Simulation summary

## ordered V3Si0.5Ge0.5 (P-6m2)
GGA-PBEsol results
enthalpy of formation: -0.28 eV/atom